* niobium trialuminide (Al3Nb) [#139], O interstitial, D0_22 structure: r2SCAN + defect scattering theory (remark: not checked against measurements; only the initial slope, as a whole at.% may add far less) direction-averaged residual resistivity per atomic percent in the dilute limit 20.4 μΩ cm per at.%, dilute-limit defect resistivity per at.% for current along a 4.98 μΩ cm per at.%, residual resistivity increase per at.% of defects along [001], dilute limit 51.1 μΩ cm per at.%
* titanium trialuminide (Al3Ti) [#139], off-center H_Al, Al 4d site, D0_22 structure: LAK + defect scattering theory (remark: not checked against measurements) direction-averaged residual resistivity per atomic percent in the dilute limit 16.5 μΩ cm per at.%